{"compound": "rock salt calcium monosulfide", "space_group": "Fm-3m, no. 225", "system": "(001)-plane biaxial strain: +1.5%", "method": "PBE+D3", "hole effective mass (harmonic mean over directions) [mₑ]": 0.503, "strain energy [meV per atom]": 4.406, "avg. in-plane stress (+ = tension) [GPa]": 1.972}
{"compound": "hexagonal boron nitride", "system": "uniaxially strained by +1.5% along [0001], zero transverse strain", "method": "DFT-LDA", "remark": "doubtful", "hole effective mass (harmonic mean over directions) [mₑ]": 1.099}
{"compound": "Pb₈S₃Se₅", "space_group": "Pm, no. 6", "system": "(001)-plane biaxial strain: -1.6%", "method": "mBJ", "remark": "doubtful", "hole effective mass (harmonic mean over directions) [mₑ]": 0.168}
{"compound": "In2AlPAs2", "space_group": "Cm", "system": "+1.6% uniaxial strain along [010]", "method": "DFT-LDA", "hole effective mass (harmonic mean over directions) [mₑ]": 0.125, "strain energy [meV per atom]": 1.668, "uniaxial normal stress (compression negative) [GPa]": 1.442}
{"compound": "NbOBr₃ (niobium oxide tribromide)", "space_group": "C2/m, no. 12", "system": "in the unit cell of PaOBr₃", "method": "rVV10", "remark": "doubtful", "hole effective mass (harmonic mean over directions) [mₑ]": 3.610}
{"compound": "InSc3O6", "space_group": "Cm", "method": "DFT (PBEsol)", "hole effective mass (harmonic mean over directions) [mₑ]": 2.717}
{"compound": "InPO₄ (indium orthophosphate)", "space_group": "Pnma, no. 62", "method": "DFT-LDA", "remark": "doubtful", "hole effective mass (harmonic mean over directions) [mₑ]": 2.113}
{"compound": "AlGa₃P₃As", "space_group": "Cm, no. 8", "method": "r2SCAN meta-GGA", "hole effective mass (harmonic mean over directions) [mₑ]": 0.233}
{"compound": "Ba₂LiNaAs₂", "space_group": "P-62m, no. 189", "method": "PBE+D3(BJ)", "hole effective mass (harmonic mean over directions) [mₑ]": 0.261}
{"compound": "Ti₂HfBa₃O₉", "space_group": "Pmm2, no. 25", "system": "uniaxial strain ∥ [010]: +1.6%", "method": "DFT (PBE)", "remark": "doubtful", "hole effective mass (harmonic mean over directions) [mₑ]": 1.320}
{"compound": "BiSb₃Zr₄O₁₄", "space_group": "R-3m, no. 166", "method": "PW91", "hole effective mass (harmonic mean over directions) [mₑ]": 2.112}
{"compound": "BaSrHfGeO6", "space_group": "F-43m", "method": "SCAN", "remark": "doubtful", "hole effective mass (harmonic mean over directions) [mₑ]": 1.179}
{"compound": "Mg₄Cd₃O₇", "space_group": "Imm2, no. 44", "method": "r2SCAN meta-GGA", "hole effective mass (harmonic mean over directions) [mₑ]": 1.502}
{"compound": "LaBaAgTeO₆", "space_group": "F-43m, no. 216", "method": "PBE+D3(BJ)", "remark": "doubtful", "hole effective mass (harmonic mean over directions) [mₑ]": 0.752}
{"compound": "Sc₂I₃Br₃", "space_group": "R3, no. 146", "method": "r²SCAN+D3(BJ)", "hole effective mass (harmonic mean over directions) [mₑ]": 0.712}
{"compound": "GaTaO4", "space_group": "Cmc21", "method": "DFT (PBE)", "remark": "doubtful", "hole effective mass (harmonic mean over directions) [mₑ]": 1.440}